| Formula | Space group | System | Method | Remark | Result |
|---|---|---|---|---|---|
| atomic H adsorbed on hydroxylated wurtzite ZnO(0001), with 5.6 bridging OH per nm² | - | θ = 0.92 nm⁻² | rev-vdW-DF2//r2SCAN+rVV10 | not checked against measurements; a self-trapped state could be lower; the gap nearly closes, so it's sensitive to the cell and method; the slab has an unscreened polarization field; a bond of the surface opens | binding energy to the surface (negative if bound) -2.90 eV; binding energy relative to ½ H2 (negative = more stable than ½ H2) -0.47 eV |
| single oxygen vacancy flanked by 2 N that substitute for 2 O, near the interface of amorphous HfO2 on amorphous In2O3 | - | 2.0 Å from interface 1 on the amorphous HfO2 side | HISS | one site in one model; a metastable level in HSE06; the same calculation in HSE06 missed its lab check | +2/+1 trap level above the valence band edge of amorphous In2O3 2.72 eV; +1/0 trap level above the valence band edge of amorphous In2O3 2.78 eV |
| gas-phase dissociative electron attachment e⁻ + SnH3(NMe2) → SnH2(NMe2)⁻ + H | - | - | B2GP-PLYP-D3(BJ)//ωB97X-D3(BJ) | not checked against measurements | thermochemical threshold at 0 K 1.07 eV |
| loss of one Br atom from adsorbed BH2Br to the Mo(111) surface, leaving BH2* and Br* | - | - | r2SCAN+rVV10//rev-vdW-DF2 | the same calculation in rev-vdW-DF2 missed its lab check; no saddle, as the path falls straight to the products; a reactant or product has no intact minimum | top of the proposed energy profile, with the gas-phase reactant as the zero of energy -2.68 eV |
| m-hafnium oxide | - | F-N pair (F_{O}–N_{i}), charge 0, on the O site with 3 Hf at 2.04 to 2.14 Å, atom: F with 3 Hf at 2.18 to 2.24 Å and 6 O at 2.28 to 2.65 Å, part of the defect | PBEsol ΔSCF on r2SCAN geometries | such values missed their lab check, which had only other elements | ΔEB(F 1s) relative to F_O (q = +1) -0.72 eV |
| bare Cu(111) surface | - | Br atom (bonded to Al, and to 3 Cu of the surface) of intact adsorbed AlBr3, θ = 1.14 nm⁻² | PBEsol ΔSCF on r2SCAN+rVV10 geometries | not checked against measurements | Br 3d5/2 binding energy plus the adsorbate-free surface's work function minus the 3d5/2 binding energy of Br bonded to Al in gaseous AlBr3 -2.48 eV |
| reaction Sc(cyclo[CCHCHCHCH])(Me-amd)(Cp)* → Sc(Me-amd)(Cp)* + cyclo[CCHCHCHCH]* on Al/Sc-terminated Al3Sc(111) | - | Me-amd: N,N'-dimethylacetamidinate | rev-vdW-DF2 | - | Sc-C bond length in the transition state (breaking bond) 3.38 angstrom; magnitude of the TS imaginary frequency with the slab atoms held fixed 47 cm⁻¹; Bader charge on the adsorbate in the transition state (net) -1.12 e; E_ZPE(TS) − E_ZPE(IS) -0.01 eV |
| β-Si3N4 | P63/m | Ga on Si's site, charge 0, spin 1/2, about Cs symmetry, nucleus: N with 2 Si at 1.77 Å and 1 Ga at 1.95 Å, with the most spin | HSE06 | - | ¹⁴N principal hyperfine coupling constant (smallest in magnitude) -7.68 MHz; ¹⁴N A-tensor eigenvalue of intermediate magnitude -8.23 MHz; ¹⁴N hyperfine A-tensor eigenvalue with the largest absolute value 97.0 MHz; core-polarization contribution to the ¹⁴N isotropic hyperfine coupling constant -35.0 MHz |
| cleavage of the NCl2–Br bond in gas-phase NCl2Br | - | - | ωB97M-V//ωB97X-D3(BJ) | not checked against measurements | energy required to break the bond at T = 0 K 0.96 eV |
| silver interstitial in amorphous As2Se3 | - | charge state +1, EF at midgap, averaged over the lowest-energy site of each cell | r2SCAN | not checked against measurements; a learned potential made the glass; the guest binds to a flaw of the glass in some cells | heat of solution relative to bulk Ag 0.04 eV; E_sol vs. isolated Ag atom -2.83 eV |
| LaScO3 in its perovskite form | - | film orientation: (001), biaxial strain: -3%, space group: P21/m, axes: pseudocubic with a ≤ b, single domain, fixed strain, 0 K | PBEsol | not checked against measurements | large-signal out-of-plane permittivity over ±1 MV/cm 37.0; out-of-plane induced polarization at 1 MV/cm 3.19 μC cm⁻²; stored energy density at an out-of-plane field of 1 MV/cm 1.59 J/cm³ |
| gas-phase DEA reaction TaClBr3 + e⁻ → TaClBr2 + Br⁻ | - | - | B2GP-PLYP-D3(BJ)//ωB97X-D3(BJ) | not checked against measurements; a ground state's spin is unsure | thermochemical threshold at 0 K 0.72 eV |